Calculated properties

With HSEsol, we obtain for Hf2NbVN4 (P-1) (P-1 order with 80% unlike pairs) a computed band gap of 0.00 eV.